MACE-MPA-0 (machine-learned potential) run on VTiIn4F2Cl8 (I4/mmm, No. 139) finished: V/N = 27.7 Å3/atom
PBEsol run on Zn2Cd3STe4 (Cm) (remark: doubtful: it relaxed to a cell whose proportions differ from the given one's by over 8%) finished: V/N = 29.4 Å3/atom